DFT results

At the GGA-PBE level, tetragonal Ge [P4₃2₁2] (remark: without LO-TO splitting) shows a maximum zone-center phonon frequency (no LO-TO splitting) of 271 cm-1. In experiments on Ge (diamond, Fd-3m), the highest zone-centre phonon is 300.7 cm⁻¹ (single crystal, 298 K, Raman scattering).
At the SevenNet-0 (machine-learned potential) level, orthorhombic ZrTiH₂ [Pmmm] (remark: without LO-TO splitting) shows a maximum zone-center phonon frequency (no LO-TO splitting) of 1483 cm-1.